We ran DFT (PBEsol) on TaNbN2 (Amm2) and found that its unit-cell parameter a is 5.731 Å, its b is 2.930 Å, its c-axis length is 15.22 Å, its ρ$_{calc}$ is 11.77 g/cc and its ⟨d$_{NN}$⟩ is 2.210 Å.
When monoclinic GeSiN$_{2}$O (Cc) is calculated with DFT (PBEsol), the unit-cell parameter a is 9.142 Å, the b is 5.646 Å, the c-axis length is 4.991 Å, the ρ$_{calc}$ is 3.732 g/cc, the ⟨d$_{NN}$⟩ is 1.698 Å and the conventional unit cell angle β is 90.71 deg.
We ran DFT (PBEsol) on rhombohedral InGa$_{4}$P$_{4}$Sb (R3m) (-1% uniaxial strain along [0001]) and found that its unit-cell parameter a is 4.011 Å, its c-axis length is 48.69 Å, its ρ$_{calc}$ is 4.696 g/cc, its ⟨d$_{NN}$⟩ is 2.391 Å, its shortest center-to-vertex distance in the In coordination polyhedron is 2.493 Å and its longest In bond length in the first coordination shell is 2.528 Å.
When Ba2Eu2As2O (Cmce) is calculated with PBE+U, the unit-cell parameter a is 7.085 Å, the b is 15.79 Å and the c-axis length is 7.746 Å.
We ran DFT (PBEsol) on orthorhombic GeSi$_{2}$N$_{4}$ (Imma) (+2.4% uniaxial strain along [100]) and found that its unit-cell parameter a is 5.718 Å, its b is 5.610 Å, its c-axis length is 7.842 Å, its ρ$_{calc}$ is 4.880 g/cc, its ⟨d$_{NN}$⟩ is 1.835 Å and its shortest center-to-vertex distance in the Si coordination polyhedron is 1.797 Å.
We ran DFT (PBEsol) on orthorhombic Lu$_{4}$PdGe$_{8}$ (Pmm2) (at 2.5 GPa) and found that its unit-cell parameter a is 3.863 Å, its b is 3.935 Å, its c-axis length is 15.85 Å, its ρ$_{calc}$ is 9.560 g/cc, its ⟨d$_{NN}$⟩ is 2.651 Å and its shortest center-to-vertex distance in the Pd coordination polyhedron is 2.387 Å.
We ran DFT (PBEsol) on tetragonal MgLa$_{2}$GeO$_{6}$ (P4/mmm) and found that its unit-cell parameter a is 3.868 Å, its c-axis length is 7.666 Å, its ρ$_{calc}$ is 6.815 g/cc and its ⟨d$_{NN}$⟩ is 2.033 Å.
We ran DFT (PBE) on BeFeNi2 (P4/mmm) (+2.25% biaxial strain in the (001) plane) and found that its unit-cell parameter a is 2.584 Å, its c-axis length is 6.153 Å, its ρ$_{calc}$ is 7.367 g/cc, its ⟨d$_{NN}$⟩ is 2.329 Å, its shortest center-to-vertex distance in the Fe coordination polyhedron is 2.521 Å and its longest Fe bond length in the first coordination shell is 2.584 Å.
When cubic indium germanate (In$_{2}$Ge$_{2}$O$_{7}$) (Fd-3m) is calculated with DFT (r2SCAN), the unit-cell parameter a is 9.755 Å, the ρ$_{calc}$ is 6.969 g/cc, the ⟨d$_{NN}$⟩ is 1.949 Å, the shortest center-to-vertex distance in the In coordination polyhedron is 2.112 Å and the longest In bond length in the first coordination shell is 2.112 Å.
When trigonal WMo$_{2}$N$_{3}$ (P-3m1) is calculated with DFT (PBEsol), the unit-cell parameter a is 2.833 Å, the c-axis length is 17.03 Å, the ρ$_{calc}$ is 11.72 g/cc, the ⟨d$_{NN}$⟩ is 2.160 Å, the shortest center-to-vertex distance in the Mo coordination polyhedron is 2.154 Å and the longest Mo bond length in the first coordination shell is 2.180 Å.
We ran DFT (PBEsol) on zinc-blende aluminum phosphide (F-43m) (+2% biaxial strain in the (111) plane) and found that its unit-cell parameter a is 5.525 Å, its ρ$_{calc}$ is 2.284 g/cc, its ⟨d$_{NN}$⟩ is 2.372 Å, its shortest center-to-vertex distance in the Al coordination polyhedron is 2.372 Å, its longest Al bond length in the first coordination shell is 2.399 Å and its lattice strain Δd/d$_{0}$ of the (111) planes is -1.089 %. Measurements on unstrained AlP (cubic, F-43m) find a density of 2.4 g/cm³ (300 K). Measurements on unstrained AlP (sphalerite, F-43m) find a = 5.451 Å (298 K).
When monoclinic InGa$_{4}$AlSb$_{6}$ (Cm) (+3% biaxial strain in the (001) plane) is calculated with DFT (r2SCAN), the unit-cell parameter a is 15.01 Å, the b is 4.534 Å, the c-axis length is 12.18 Å, the ρ$_{calc}$ is 5.117 g/cc, the ⟨d$_{NN}$⟩ is 2.697 Å and the shortest center-to-vertex distance in the Sb coordination polyhedron is 2.669 Å.